Calculated properties

When gaseous CoCp(SMe2)⁺ (quartet, cation of: (cyclopentadienyl)(dimethyl sulfide)cobalt) is calculated with r²SCAN-D4//ωB97X-D3(BJ) (remark: the doublet is spin-contaminated, so the true gap may differ much), the electronic energy of the S = 1/2 state relative to the S = 3/2 state is 0.24 eV.